DFT results

Compound, Space group, System, Method, Remark, Result, experimental value
Ir2Al, Pnma, -, r²SCAN, -, theoretical bandgap 0.00 eV, -
VSbO4 (vanadium antimonate), I41md, -, HSE06, -, theoretical bandgap 1.69 eV, -
(100) Ag3Sb4Te8 surface, P2/m, -, r2SCAN+rVV10, perhaps lowered by a distortion, surface energy γ 0.16 J/m^2, -
LiLaBi2, P4/nmm, "neutral La monovacancy (V_La), La-rich growth conditions", r2SCANh, -, E_f 5.55 eV, -
L10 FeNi, P4/mmm, "neutral Ni vacancy, Ni-rich", r²SCAN, -, E_f 2.04 eV, -
V5Mn4Os, P4/mmm, spin-restricted, r²SCAN, -, theoretical bandgap 0.00 eV, -
HoIrSi, Pnma, -, r²SCAN, -, calculated density 12.12 g/cm^3; energy above the lowest-energy combination of other phases -32 meV/atom; D(EF) 0.33 per eV per atom, -
LiMgVO4, Cmcm, -, r2SCAN+rVV10, -, calculated density 3.27 g/cm^3; energy above the lowest-energy combination of other phases -5 meV/atom; E_coh per atom 5.59 eV per atom, -
Ni4HgSb12, Im-3, -, r2SCAN+rVV10, -, net magnetic moment μ 0.00 μB per atom, -
Rb2SbBr5, Pnma, -, r2SCAN+rVV10, -, calculated density 4.00 g/cm^3; energy above the lowest-energy combination of other phases 9 meV/atom; E_coh per atom 2.83 eV per atom, -
NbMnPd6, P4/mmm, -, r²SCAN, -, calculated density 10.77 g/cm^3; energy above the lowest-energy combination of other phases 48 meV/atom; E_coh per atom 4.68 eV per atom; D(EF) 0.26 per eV per atom, -
CdV2O6, Pbcn, (310) surface, r2SCAN+rVV10, -, surface energy γ 0.88 J/m^2, -
(112) Mn3Co4Ge surface, I4/mmm, -, r²SCAN, -, workfunction 4.01 eV, -
Mn7Os3, P21, -, r²SCAN, -, max. atomic moment 3.80 μ_B; saturation magnetisation μ_0M_s 0.00 T; magnitude of the spin polarisation of the Fermi-level density of states 0.00 %; energy of the lowest non-ferromagnetic order relative to the ferromagnetic state -216 meV per magnetic atom, -
Nd2AlGe2As4, C2/m, -, r²SCAN, 4f levels left out, theoretical bandgap 0.00 eV, -
(102) Mo3Pd5 surface, Pmm2, slab: large, r²SCAN, -, r²SCAN adsorption energy of S -2.903 eV, -
MnRh3, Pm-3m, -, r2SCAN+rVV10, -, rigidity modulus 120 GPa; tensile modulus 307 GPa, -
TaMnSi, P-62m, (140) surface, r²SCAN, -, surface energy γ 2.44 J/m^2, -
(100) Mg2Ge3O8 surface, C2/m, -, r²SCAN, -, ionisation energy 5.59 eV, -
(110) L21 Ni2TiSn surface, -, -, r²SCAN, "on (110), with the saddle 0.43 eV below the gas", dissociative adsorption barrier of gas-phase NH3 (r2SCAN) 0.00 eV, -
TaGe2, P6222, compare: mixture, RPBE, -, RPBE band gap 0.00 eV, "band gap = 0 eV (C40, a metal, no gap)"
Mo2MnB2, P4/mbm, -, r²SCAN, -, elongation of the Wulff polyhedron 1.03; flatness of the Wulff polyhedron 1; weighted surface energy γ̄ (Wulff shape) 3.14 J/m^2; energy of formation of a 5 nm nanocrystal -0.235 eV per atom, -
Sr2CrNpO6, C2/m, -, r2SCAN+U, -, calculated density 6.92 g/cm^3, -
MnP-type NiSi, Pnma, (111) surface, r²SCAN, "on (111), next to Ni and Si", r2SCAN energy of H2 fragments coadsorbed on neighboring sites -0.86 eV, -
(110) FeCo2B surface, Pnma, -, r²SCAN, -, H2 adsorption energy ΔE_ads in the molecular state from r2SCAN -0.30 eV, -
Sr2GaBr, P21/m, -, r2SCAN+rVV10, -, average volume per atom 31.5 Å^3/atom, -
MnFeGa2, Pmmm, -, r²SCAN, -, calculated density 7.72 g/cm^3; energy above the lowest-energy combination of other phases 14 meV/atom; E_coh per atom 3.56 eV per atom; D(EF) 0.28 per eV per atom, -
CaGe(PO4)2, C2/c, -, r2SCAN+rVV10, -, net magnetic moment μ 0.00 μB per atom, -
(01-12) Zr3N2 surface, R-3c, -, r²SCAN, -, H2 adsorption energy ΔE_ads in the molecular state from r2SCAN -0.40 eV, -
VCr2AlB4, Pmmm, -, r²SCAN, -, bulk modulus K 208 GPa, -
BaCuTe2, P4/nmm, -, r2SCAN+rVV10, -, calculated density 6.21 g/cm^3; energy above the lowest-energy combination of other phases 12 meV/atom; E_coh per atom 3.90 eV per atom; D(EF) 0.19 per eV per atom, -
Ti2SiC MAX phase, -, single bromine impurity atom, r²SCAN, -, E_sol(Br_C) 3.28 eV; solution energy of Br on the C site at saturation 4.89 eV; Br_C defect relaxation volume ΔV_rel 14.1 Å³, -